formula	case	method	number of gauche defects in the tails [per cell]	avg. no. of bonds to substrate [per molecule]	mean C_ads–Ta_surf bond length [Å]
bare (110)-oriented tantalum surface	ordered monolayer of the alkyne C14H26 (R-C≡CH → RCC* + ½ H2, R = dodecyl), areal density 5.21 nm⁻², 2-molecule supercell	rev-vdW-DF2	0	6	2.23